First-principles data

hydroxylated (001) surface of monoclinic ZrO₂ with 7.5 bridging OH groups per nm², adsorbed product of the step O-HfCl3* + H2O → O-HfCl2(OH)* + HCl (earlier: HfCl4 binds at O-H and loses Cl as HCl), surface concentration Γ = 0.93 nm⁻² / r²SCAN on r²SCAN+rVV10 geometries (remark: the product may have lower forms) / vacuum-level shift upon adsorption (vs. the adsorbate-free surface): 0.69 eV
Au/Ag(100), single adatom at a close-packed step / transition-state theory on r²SCAN+rVV10 (remark: this method missed its lab check on barriers; the prefactor is assumed, and may be tenfold off) / push-out rate per path for descending the step at 25 °C: 7500 s⁻¹ / push-out rate per path for descending the step at 100 °C: 370000 s⁻¹ / push-out rate per path for descending the step at 250 °C: 3.1e+07 s⁻¹ / push-out rate per path for descending the step at 400 °C: 3.6e+08 s⁻¹
(0001)-oriented β-Si₃N₄ capped with F and NH at respective areal densities of 6.0 and 6.0 per nm², etch step (*N)2(*NH)SiF + HF(g) + H2O(g) → (*N)(*NH)SiF2 + *NH + H2O(g) (HF breaking the Si-N back bond (to *N), with H2O as the proton's relay), computational cell spanning 1.50 nm² in the surface plane / r²SCAN+rVV10 (remark: one edge is a state of the slab's back) / highest occupied level of the slab relative to the vacuum level before reaction: -6.26 eV / E_LUMO (slab, before reaction, vs. vacuum): -1.67 eV / highest occupied energy level of the slab relative to vacuum after the reaction step and removal of any gaseous product: -6.26 eV / E_LUMO − E_vac of the slab (after the step, any gaseous product desorbed): -1.64 eV
(111) facet of SrF₂, reaction Sr(dmae)* + F* + Hdmae(g) → Sr(dmae)2* + HF(g) (dmae = 2-dimethylaminoethoxide) at a top Sr atom (originally bonded to 7 F), simulation cell with a 1.29 nm² cross-section parallel to the surface / rev-vdW-DF2//r²SCAN+rVV10 (remark: not checked against measurements; crowded by its periodic images) / reaction energy of the ligand uptake step: 0.35 eV
the aqueous oxidation of the Si-Ge bond of Si(GeH3)(OH)2-GeH3 (a cluster model of SiGe) by HO2⁻, 2 further explicit waters, etchant at 1 mol/L, multistep oxidation / ωB97M-V/SMD//B3LYP-D4 (remark: this method missed its lab check; rough, as its top isn't a saddle; ωB97M-V's barriers for Ge and SiGe are far above those from measured etch rates) / in vacuo electronic energy contribution to the free energy of activation at 25 °C: 83.2 kJ mol⁻¹ / solvation contribution to the Gibbs free energy of activation (implicit solvent, 25 °C): -44.0 kJ mol⁻¹ / ΔZPVE term in ΔG‡ (25 °C): -7.2 kJ mol⁻¹ / thermal enthalpy contribution to ΔG‡ at 25 °C: 1.6 kJ mol⁻¹ / activation entropy term −TΔS‡ at 25 °C: -3.8 kJ mol⁻¹
amorphous In-Ga-Zn oxide (In:Ga:Zn = 2:3:1), O atom (bonded to 1 In and 2 Ga at 1.86 to 2.16 Å), defect-free, quenched sample 7 / r²SCAN with semicore states (remark: such values missed their lab check; a learned potential made the glass) / ¹⁷O quadrupole coupling constant (C_Q): 5.47 MHz
dissociation of adsorbed CH₃CH₂I into adsorbed CH₃CHI and H on CH₃-precovered Ru(0001) (5.9 CH₃ per nm²), 1.02 nm² of surface per periodic cell / r²SCAN+rVV10//rev-vdW-DF2 (remark: the same calculation in rev-vdW-DF2 missed its lab check on clean surfaces' barriers; the barrier may be too high, as the path starts above the reactants' lowest state; the clean surface's value is doubtful) / coverage-induced shift of the transition-state energy from its clean-surface value, both relative to the gas phase: 1.47 eV
gas-phase reaction SiHI₂NH₂ + NH₃ → SiI₂(NH₂)₂ + H₂ / PW6B95-D3(BJ)//ωB97X-D3(BJ) / ΔH_rxn at 298 K: -63.3 kJ mol⁻¹